Compound; Space group; Theory; ρ [g/cc]; Mean nearest-neighbour (NN) spacing [Å]; Cell length a [Å]; b [Å]; c [Å]; In-site bond length averaged over the 6 nearest neighbours [Å]
InNbO4; Cmmm; GGA-PBEsol; 6.099; 2.001; 6.763; 6.980; 3.135; 2.155